When H_{i}–Se_{As} in GaAs (gallium arsenide) (charge +1, spin 1/2, about C3v symmetry, nucleus: Ga with 4 As at 2.44 to 2.45 Å, 6.82 Å from the atom with the most spin, mean of 3 alike) is calculated with r2SCAN on HSE06 geometries (remark: this charge is never the stable one; the isotropic part lacks core polarization; in a test radical the isotropic part was over 25% off the all-electron value), the A_iso(⁶⁹Ga) is 36.9 MHz and the axial hyperfine coupling constant b of ⁶⁹Ga (with A∥ = a + 2b) is 3.42 MHz.
When a bilayer of α-In2Se3-type In2Te3 (fourfold side up) on α-In2Se3-type In2Te3 (fourfold side down) in AbBcA AcBbA stacking (site order: bottom to top, uppercase = anion) is calculated with LDA (remark: not checked against measurements; a layer's own planes slip at some shifts, so it may keep its form only by symmetry), the total energy relative to the AbBcA BaCcB stacking is 151.03 meV per unit cell and the vdW gap d_vdW (atomic plane to atomic plane) is 3.990 Å.
We ran r²SCAN on (10-11) cleavage of Mg (P63/mmc) (interlayer spacing 2.02 Å at the cleavage plane) and found that its number of broken bonds per unit area is 37.8 per nm² and its P-wave modulus perpendicular to the plane is 70 GPa.
We ran HSE06 on r2SCAN geometries on interstitial Ta in amorphous Al2O3 (Fermi level in the centre of the gap) (remark: not checked against measurements; a learned potential made the glass; a higher charge may be more stable) and found that its stable charge state q is 3 e.
When WCl3F2 + HF → WCl2F3 + HCl (gas-phase protonolysis) is calculated with ωB97M-V//ωB97X-D3(BJ), the quantum tunnelling correction factor at 100 °C from the Eckart model for the highest transition state is 1, the quantum tunnelling correction factor at 200 °C from the Eckart model for the highest transition state is 1, the quantum tunnelling correction factor at 300 °C from the Eckart model for the highest transition state is 1 and the quantum tunnelling correction factor at 400 °C from the Eckart model for the highest transition state is 1.
We ran RPBE on rescaled PBEsol geometries on a (112) slab of Co (Fm-3m) (miscut from (111), without reconstruction) (remark: not checked against measurements) and found that its specific surface energy is 2.17 J m-2. In experiments on Co (Fm-3m), the mean surface energy is 2.282 J/m² (high temperature, near melting point).
When gaseous OsO3F (name: fluorotrioxoosmium) is calculated with binary-encounter-Bethe (BEB) theory on G0W0 levels//ωB97X-D3(BJ) (remark: not checked against measurements), the total electron-impact ionization cross section at 10 eV is 0.000787 Å², the total electron-impact ionization cross section at 12 eV is 0.0756 Å², the total electron-impact ionization cross section at 15 eV is 0.497 Å², the total electron-impact ionization cross section at 20 eV is 2.20 Å², the total electron-impact ionization cross section at 30 eV is 5.26 Å² and the total electron-impact ionization cross section at 50 eV is 8.40 Å².
When the reaction Si-O + CH3OH → Si-OCH3 + H-O of one molecule with one Si-O bond in amorphous porous organosilicate (SiCOH) with a 2:3 molar ratio of methyl groups to silicon (Si27C18O45H54 structural model) (for one representative 1.62 Å Si–O bond, attacked Si coordinated by 3 O and 1 C, leaving O by 2 Si, Si–O–Si angle 150°) is calculated with r2SCAN+rVV10 (remark: not checked against measurements; the glass is a bond-switching model), the initial-state energy (molecule next to the bond) referenced to the free gas and the bare glass is -0.39 eV.
We ran GGA-PBEsol on antipolar orthorhombic (Pbca) HfO2 with La on 12.5% of the cation sites and compensating vacancies on 3.12% of the O sites, with the dopants filling adjacent cation planes in turn, normal to the polar phase's a axis (unstrained Hf28La4O62 supercell) (remark: not checked against measurements) and found that its energy difference from the polar Pca2_1 phase, E − E(Pca2_1) is -18.8 meV per formula unit.
We ran PBEsol ΔSCF on r2SCAN+rVV10 geometries on a C atom (in a molecule with no bond to the surface; bonded to 3 H and C; one of 3 alike) of intact adsorbed (2,4-dimethylpentadienyl)(ethylcyclopentadienyl)ruthenium on α-Al2O3 (0001) (hydroxylated, bridging OH: 15.3 nm⁻²) (at a coverage of 0.73/nm²) (remark: not checked against measurements) and found that its core-level C 1s binding-energy shift (relative to C bonded to 3 H and C in gaseous Ru(EtCp)(dmpd), C-C 1.50 Å) is -0.69 eV.
We ran r2SCAN+rVV10 on the band of the antisymmetric Hf-O stretch of O bonded to three Hf (the 3rd highest in wavenumber of 3 such; one mode per cell) at the reacting site after the step O-H* + O-HfCl3* → (O)2HfCl2* + HCl (earlier: HfCl4 binds at O-H and loses Cl as HCl; one surface proton had also moved) on hydroxylated monoclinic HfO2(001), with 7.6 bridging OH per nm² (1.1 nm² cell) (remark: not checked against measurements; the product may have lower forms; less sure, as it couples to atoms that were held) and found that its infrared intensity per cell for polarization perpendicular to the surface is 1.2 km/mol.
We ran HSE on interstitial O close to the interface of Al2O3 on the Ga-terminated (001) surface of GaAs (1.0 Å into the amorphous Al2O3 from interface 2, the lower cation-terminated (001) face of GaAs against Al2O3, bonded to 1 Al + 2 Ga at charge +2, bonded to 1 Al + 2 Ga at charge -2) (remark: one site in one model; shallow levels aren't counted; includes a wider rearrangement of the stack; the defect moves or rebonds away from this site; its depth differs with its charge) and found that its preferred charge state in the p-type limit (Fermi level at the GaAs VBM) is 2 e and its equilibrium charge state with E_F at the conduction band edge of GaAs is -2 e.
We ran r2SCAN with HSE06 band edges on Nb on Y's site in rhombohedral YOF (R-3m) (remark: less sure for a partly filled d or f shell; the carriers may be the host's own; a charge may not be stable; the host's gap may be too narrow) and found that its (2−/0) charge transition level above the VBM is 6.12 eV, its (2−/0) charge transition level below the CBM is 0.52 eV, its (3−/2−) charge transition level above the VBM is 6.31 eV and its (3−/2−) charge transition level below the CBM is 0.33 eV.
We ran HSE on N_{i} in ordered In0.25Al0.75As (P-43m) (ordered alloy) (remark: a lower state may be missing; this method missed its lab check) and found that its (0/+) charge transition level above the VBM is 0.29 eV, its (0/+) charge transition level below the CBM is 1.86 eV, its (−/0) charge transition level above the VBM is 0.99 eV, its (−/0) charge transition level below the CBM is 1.16 eV, its (3−/−) charge transition level above the VBM is 1.78 eV and its (3−/−) charge transition level below the CBM is 0.37 eV.
When the gas-phase insertion reaction of SiHCl with RhH(CO)4 giving Rh(SiH2Cl)(CO)4 is calculated with transition-state theory with Eckart tunneling on ωB97M-V//ωB97X-D3(BJ) (remark: this method missed its lab check on rates; may be far slower at low pressure), the high-pressure-limit log₁₀(reaction efficiency per collision) at 100 °C is -5.6, the high-pressure-limit log₁₀(reaction efficiency per collision) at 200 °C is -5.4, the high-pressure-limit log₁₀(reaction efficiency per collision) at 300 °C is -5.4 and the high-pressure-limit log₁₀(reaction efficiency per collision) at 400 °C is -5.3.
We ran HSE on Au_{i} in alpha-As2Se3 (remark: a lower state may be missing; a further charge may be stable; this method missed its lab check) and found that its lower limit of the stable charge states is -1 e.
We ran r²SCAN on Ta at the coincidence interface of Rh(111) with Si-terminated 3C-SiC(111) (one solute atom per 0.75 nm², matched at 4:3 surface cells, rotated by 30°, SiC strained by 0.7% and 0.7%) (remark: not checked against measurements; an idealized interface, with no sites tried inside the SiC) and found that its energy change on moving the solute from a substitutional site in bulk Rh to the most stable segregation site is -0.11 eV.
When Ca_{Li} in LiNbO3-type LiO3Ta is calculated with r²SCAN, the QTAIM charge of the Ca atom with the defect in the +1 charge state is 1.57 e.
We ran rev-vdW-DF2 on the band of the bend of OH bonded to B (mixed with the B-O stretch of OH bonded to B; the lower in wavenumber of 2 such; one mode per cell) at the reacting site before the step B-O-H* + HfCl4 → B-O-HfCl3* + HCl (earlier: BCl3 binds at O-H and loses Cl as HCl, then H2O replaces the grafted group's Cl with OH, releasing HCl (twice)) on α-cristobalite SiO2(101) with 4.9 single silanols per nm² (1.6 nm² cell) (remark: such values missed their lab check in r2SCAN+rVV10) and found that its band position (harmonic approximation) is 1022 cm⁻¹.
When a Si atom (bonded to N and 3 C) of intact adsorbed SiMe3(NMe2) on bare Cu2O(111) (coverage 0.81 per nm²) is calculated with r2SCAN ΔSCF on r2SCAN+rVV10 geometries (remark: its lab check passed, but had no case like this; another termination may be more stable; the surface is metastable, as it has a lower form), the Si 2p3/2 core-level binding energy (CLBE, from the surface's pre-adsorption vacuum level, aligned to one measured peak) is 106.31 eV.
We ran HISS on an unsaturated bond on a Si atom bonded to three C atoms, close to the interface of SiO2 on the polar faces of 4H-SiC, model 3 (0.6 Å into the 4H-SiC from interface 1, the Si face, (0001), of 4H-SiC against SiO2, total charge 0, reaction: Si• + HCl → Si-Cl + H) (remark: one path at one site in one model; not checked against measurements) and found that its ΔE(∞), reactants and products each at infinite separation is 0.05 eV.
When an O atom (bonded to 1 In and 2 Ga at 1.85 to 2.01 Å) in indium gallium oxide (amorphous, 1 In per 5 Ga) (defect-free quenched configuration #5) is calculated with r²SCAN (remark: such values missed their lab check; a learned potential made the glass), the electric quadrupole coupling constant C_Q of the O-17 nucleus is 5.16 MHz and the η (EFG) is 0.48.
When an In atom (bonded to 5 O; 3.95 Å from the defect) at an O vacancy holding two H (charge 0; as two H on metals; the missing O was bonded to 1 In, 1 Ga and 1 Zn; nearest metals Ga at 1.7 Å, Zn at 2.1 Å, In at 2.2 Å, Zn at 3.4 Å and Ga at 3.5 Å) in amorphous 2:1:2 indium-gallium-zinc oxide is calculated with LAK on r2SCAN geometries (remark: such values missed their lab check, which had only other elements; a learned potential made the glass), the ¹¹⁵In quadrupole coupling C_Q (eQV_zz/h) is 300 MHz.
We ran r²SCAN on Ar diffusing interstitially in Ta (Im-3m) (at the highest-energy saddle point for 3D diffusion, Ar coordinated by 4 Ta) and found that its Bader charge on Ar is -0.60 e and its Ar Bader volume is 13.8 Å3.
We ran DD-PBE0 on HSE06 geometries on Zr_{Al}–Mg_{Al} in AlN (aluminum nitride) (charge -1, spin 1/2, about Cs symmetry, nucleus: Mg with 4 N at 2.00 to 2.07 Å, part of the defect, 2.94 Å from the atom with the most spin) (remark: the isotropic part lacks core polarization) and found that its ²⁵Mg isotropic hyperfine coupling constant is 0.09 MHz and its axial component b of the ²⁵Mg hyperfine tensor (A_∥ = A_iso + 2b) is 0.18 MHz.
When an H atom (neighbours In at 1.85 Å (which has 3 O); nearest O at 2.65 and 2.69 Å) at an O vacancy holding two H (charge 0; as two H on metals; the missing O was bonded to 3 In; nearest metals In at 1.8 Å, In at 2.3 Å, In at 2.4 Å, In at 3.1 Å and In at 3.3 Å) in indium zinc oxide (amorphous, 5 In per 1 Zn) is calculated with LAK on r2SCAN geometries (remark: such values missed their lab check, which had only other elements; a learned potential made the glass), the ²H QCC (C_Q) is 0.040 MHz and the η (EFG) is 0.28.
We ran rev-vdW-DF2 on MoOF4* + Si* → MoOF3* + SiF* on Mo(110) (10.7 Si/nm² precoverage) (simulation cell of 1.12 nm² in the surface plane) (remark: a lower path, on which other bonds change too, may exist; the barrier may be too low, as DFT didn't follow the whole path; DFT didn't follow the whole path) and found that its transition-state Mo–F bond length for the bond being broken is 1.94 Å, its F-Si bond length in the transition state (forming bond) is 2.39 Å, its magnitude of the imaginary frequency at the transition state in the rigid-slab approximation is 57 cm⁻¹, its Bader charge on the adsorbate in the transition state (net) is -0.41 e and its ZPE correction to E_a,fwd is 0.01 eV.
When randomly distributed substitutional Ni on Rh sites in RhAl intermetallic (Pm-3m) (2.8 defects per 100 lattice sites, i.e. 6% of the Rh sublattice) is calculated with GGA-PBEsol, the shortest Ni–Ni distance is 3.04 Å, the minimum interatomic distance r_min for Ni-Rh pairs is 2.94 Å, the minimum interatomic distance r_min for Ni-Al pairs is 2.51 Å, the shortest Rh–Rh distance is 2.95 Å, the minimum interatomic distance r_min for Rh-Al pairs is 2.55 Å and the shortest Al–Al distance is 2.87 Å.
We ran RPBE on r2SCAN geometries on the recoil ejection of TiO from the surface of initially bare TiN(100), then modified (N replaced by 2 O: 1.4 per nm²) (kick along the outward normal to the group TiO as a whole with ligands that it shared with its neighbours, which has 4 Ti-N and 4 O-Ti bonds to the surface and whose Ti lies 2.24 Å below the highest atom, 0.71 nm² cell at 0 K) (remark: not checked against measurements) and found that its energy required to fully detach neutral TiO without re-optimisation of either fragment is 11.44 eV.
When Zn dissolved in V2N (vanadium nitride) (P-31m) (rich limits from the elemental reference phases or the onset of spontaneous vacancy formation, neglecting secondary compound phases) is calculated with r²SCAN (remark: not checked against measurements), the V-rich equilibrium activation enthalpy of interstitial diffusion, with its most stable site as the zero of energy is 3.99 eV and the N-rich equilibrium activation enthalpy of interstitial diffusion, with its most stable site as the zero of energy is 5.63 eV.
We ran harmonic transition-state theory on RPBE//rev-vdW-DF2 on the reaction Si3H8* → SiH3SiH2SiH2* + H* on Si-terminated TaSi2(10-12) precovered with 15.7 F per nm² (1.53 nm² cell) (remark: the layer has a lower arrangement that the search missed; the surface itself rearranges; counts from the reactant's rearranged layer; the search may have missed a lower arrangement of the layer; may include a further rebuilding of the surface) and found that its log10 of the unblocked reaction probability per gas-surface encounter at 300 °C (no blocking by the layer) is -19.5.
When an O atom (bonded to 1 Si at 1.64 Å, 1 In at 2.11 Å and 1 Zn at 2.18 Å; 2.9 Å from the defect's centre; 0.4 Å into the amorphous InGaZnO4 from the interface) at N on O's site with added H (charge 0; 0.6 Å into the amorphous InGaZnO4 from the interface) in a stack of amorphous SiO2 on amorphous InGaZnO4 (model 2) is calculated with r2SCAN ΔSCF on HSE06 geometries (remark: atoms' shifts narrowly missed their lab check; one small model of the interface), the oxygen 1s binding energy minus its average over the interior of the amorphous InGaZnO4 lacking the defect is 0.69 eV.